Calculated properties

Formula, Case, Theory, Co 3d component of the MO emptied upon vertical ionization [%], C 2p component of the MO emptied upon vertical ionization [%], O 2p component of the MO emptied upon vertical ionization [%], C 2s component of the MO emptied upon vertical ionization [%], rms radius of the orbital vacated by ionization without geometry relaxation [Å]
gaseous Co(CF3)(CO)4, name: tetracarbonyl(trifluoromethyl)cobalt, ωB97M-V//ωB97X-D3(BJ), 70, 13, 10, 5, 1.3